Computed values

Formula	Case	Method	Remark	Result
O/InP(110) with 16.3 O atoms nm⁻² adsorbed on the originally clean surface	reaction O(g) → O(surface), 1.47 nm² supercell	r²SCAN+rVV10	this method missed its lab check on metals; a rebuilt layer, which a real surface needn't reach	mean reaction energy (from zero up to this coverage) -5.97 eV
beta-Ga2O3	Ca_Ga–Al_Ga pair, charge 0, spin 1/2, on the Ga site with 6 O at a mean 2.00 Å and the Ga site with 6 O at a mean 2.00 Å, about C1 symmetry, nucleus: O with 2 Ga at 1.87 to 1.88 Å and 1 Al at 1.90 Å, 2.6 Å from the atom with the most spin	HSE06 hybrid DFT	-	isotropic ¹⁷O hyperfine coupling a -15.7 MHz; axial ¹⁷O hyperfine coupling b (A∥ = a + 2b) -13.0 MHz; quadrupole coupling eQVzz/h of ¹⁷O 5.81 MHz; field-gradient asymmetry η 0.09; net spin on the atom (in its Voronoi cell) 0.073 electrons; net s spin on the atom (in its PAW sphere) 0.003 electrons
α-Al2O3	O_i–Hf_Al pair, charge +2, C1 symmetry, local vibrational mode: the only one, mainly a stretch of O-O	RPBE at r²SCAN's lattice	its lab check passed, but had no case like this	harmonic wavenumber 1006 cm-1
dissociation of adsorbed HI into adsorbed H and I on Al-terminated Al3Ta(110) precovered with 6.5 I per nm²	supercell area of 1.4 nm²	r²SCAN+rVV10//rev-vdW-DF2	the same calculation in rev-vdW-DF2 missed its lab check on clean surfaces' barriers; the layer has a lower arrangement that the search missed	activation barrier from the adsorbed reactant 0.74 eV; energy of the transition state relative to the gas-phase reactant 0.46 eV
[CrO2(C6H7O7)(OH)] in water	tetrahedral, singlet, ligand bound by 1 alcohol O, protonated at carboxyl O ×3; ligand, in any protonation state: citrate	ωB97M-V/SMD//B3LYP-D4 with no outer waters	-	Wiberg bond order from Cr to the ligand's alcohol O 0.80; lowest Wiberg bond order from Cr to oxo 1.79; highest Wiberg bond order from Cr to oxo 1.81; Wiberg bond order from Cr to hydroxide 0.88
GaN(0001) with co-adsorbed H on surrounding sites	reaction H2O(g) + C2H5* → OH* + C2H6(g) (exchange with a surface group; the molecule's H atom bonds to the surface group's C atom, and the rest of the molecule stays on the surface) at a surface Ga atom, 75% H coverage of the top-layer atoms, H bonded to a neighbouring Ga, lateral cell area 1.05 nm²	transition-state theory on ωB97M-V//r²SCAN+rVV10	not checked against measurements	log10 of the rate of crossing the barrier in s⁻¹ (from the gas at 1 Torr, per free site, 700 °C) 3.6; log10 of the rate of crossing the barrier in s⁻¹ (from the gas at 1 Torr, per free site, 900 °C) 3.5; log10 of the rate of crossing the barrier in s⁻¹ (from the gas at 1 Torr, per free site, 1100 °C) 3.4; log10 of the rate constant of crossing the barrier in s⁻¹ (from the adsorbed state, 700 °C) 7.2; log10 of the rate constant of crossing the barrier in s⁻¹ (from the adsorbed state, 900 °C) 8.1; log10 of the rate constant of crossing the barrier in s⁻¹ (from the adsorbed state, 1100 °C) 8.8
amorphous Ga-Zn oxide (Ga:Zn = 1:2)	O atom (bonded to 4 Zn; 3.18 Å from the defect) at interstitial H (charge +1; as a hydroxyl; nearest metals Zn at 2.3 Å, Zn at 2.4 Å, Ga at 2.5 Å, Zn at 2.5 Å and Zn at 2.5 Å)	HSE06 on r²SCAN geometries	such values missed their lab check; a learned potential made the glass	quadrupole coupling C_Q of ¹⁷O -2.38 MHz
amorphous In-Zn oxide (In:Zn = 2:1)	O atom (bonded to 3 In and 1 Zn at 1.99 to 2.23 Å), defect-free, quenched sample 8	LAK on r²SCAN geometries	such values missed their lab check; a learned potential made the glass; the sign means little, as η is near 1	quadrupole coupling C_Q of ¹⁷O -2.37 MHz
inward diffusion of N at the stepped Ir(211) surface	the most weakly bound atom of an adsorbed layer of 9.6 N atoms/nm² (7 per cell), with the others left on the surface, from its most stable site on the surface to that up to 2.15 Å deep	rev-vdW-DF2 + harmonic transition-state theory	not checked against measurements; metastable, as a structure with two adatoms bonded lies lower	log10 of the rate constant in s⁻¹ (200 °C) -3.7; log10 of the rate constant in s⁻¹ (300 °C) -0.8; log10 of the rate constant in s⁻¹ (400 °C) 1.3
gaseous GaCl(OH)2	name: chlorodihydroxogallium	G0W0@ωB97X-D3(BJ)//ωB97X-D3(BJ)	not checked against measurements	binding energy of occupied level 8 (counted from the highest, with levels of like energy grouped) 18.1 eV; binding energy of occupied level 9 (counted from the highest, with levels of like energy grouped) 25.2 eV; binding energy of occupied level 10 (counted from the highest, with levels of like energy grouped) 27.6 eV; binding energy of occupied level 11 (counted from the highest, with levels of like energy grouped) 27.7 eV; binding energy of occupied level 12 (counted from the highest, with levels of like energy grouped) 31.3 eV
Br_S-doped HfS2 (P-3m1) at 5.56% site fraction, 1.7×10²¹ Br/cm³	neutral dopants periodically arranged in the layered bulk, cell fixed to the undoped r2SCAN+rVV10 one, spin-orbit interaction omitted	r²SCAN on r²SCAN+rVV10 geometries	the same calculation in HSE06 missed its lab check	calculated change in the band gap on doping (between the host-like band edges) 0.102 eV
unsupported 6-cation-layer (100) slab cleaved from ferroelectric o-ZrO2 (Pca21)	bulk P along [001], NH-substituted surfaces (2 O replaced per 26 Å² on each)	PBEsol on r²SCAN+rVV10 geometries	not checked against measurements; the bare film is only metastable	energy change from the bare film (per O replaced by NH, taking up NH3 and giving off H2O, negative if favorable) 0.990 eV